First-principles data

crystal  space group  system  method  result
VPBr  P63mc  -  PBE+D3(BJ)  formation energy per atom -0.43 eV atom⁻¹
Pb2Sn2S3Se3  C2/m  -  PBE+D3(BJ)  computed VBM–CBM gap 0.00 eV
HfTiGe2Te8  -  2D slab  DFT (r2SCAN)  IP 4.91 eV
YAgSi(10-10) surface  P-62m  t_film = 6.0 Å  DFT (PBEsol)  surface energy 1.68 J/m^2